Au7Si [Fm-3m] by LDA → D(E) averaged from about 0.2 eV below to about 0.2 eV above E_F 0.298 states/eV per atom
Cd2SeTe [#122] by Stillinger-Weber (force field) (remark: without LO-TO splitting) → highest Γ-point phonon frequency 243 cm^-1
NaHgSbSe4 [#82], keeping the NaHgSbS4 lattice by PBEsol (remark: doubtful) → direction-averaged optical dielectric constant 7.939, mean long-wavelength refractive index 2.818
Ti2SiN [R-3m] by PET-OMAD-S (machine-learned potential) → heat of formation -1.34 eV per atom
LuGe2TaO8 [#82] by PBEsol → polycrystalline shear modulus in the Voigt-Reuss-Hill approximation 86.26 GPa, aggregate Young's modulus Y (VRH) 228.7 GPa, single-crystal elastic constant C11 404.1 GPa, single-crystal elastic constant C12 171.9 GPa, single-crystal elastic constant C13 135.4 GPa
MgZnO2 [#26] by r2SCAN+D3(BJ)-ATM (remark: without LO-TO splitting) → highest Γ-point phonon frequency 564 cm^-1
Ti2ZnGa [#123] by LDA → heat of formation -0.42 eV per atom
Ti3S3Se2Te [#156] by r2SCAN+rVV10 (remark: without LO-TO splitting) → highest Γ-point phonon frequency 376 cm^-1
InGa3P3Sb [#160], keeping the InAl3P3Sb lattice by PBEsol (remark: without LO-TO splitting) → highest Γ-point phonon frequency 354 cm^-1
Sn4Ge7Pb [#156] by HSE06 → volume 28.3 Å³ per atom
PbCdSTe [Cm] by PBEsol → mean first-shell distance ⟨R⟩ for the Cd site 2.865 Å
MoRu3 [#194] by HSE06 → volume 13.7 Å³ per atom